First-principles data

Compound  Space group  Case  Functional  Static dielectric constant ε0
KLiPdCl₆  P312  -2.4% (112̄0) biaxial strain, out-of-plane dimension fixed  DFT-r2SCAN  5.7
ordered KSe₀.₅S₀.₅  P6₃mc  +4.5% (0001) biaxial strain, out-of-plane dimension fixed  DFT-r2SCAN  7.9